Computed values

A freestanding sheet of Ba<sub>3</sub>SnO<sub>4</sub> (using the Sr<sub>3</sub>SnO<sub>4</sub> cell parameters) was studied in DFT-HSE06, where its calculated electronic band gap equals 0.58 eV.